| crystal | space group | case | method | remark | result |
|---|---|---|---|---|---|
| Zr2Se3S3 | - | sheet | MACE-MPA-0 (machine-learned potential) | without LO-TO splitting | maximum zone-center phonon frequency (no LO-TO splitting) 487 cm^-1 |
| O<sub>4</sub>TiV | Pc, no. 7 | +1.5% biaxial strain parallel to (010) | PW91 | - | calculated energy gap 0.00 eV |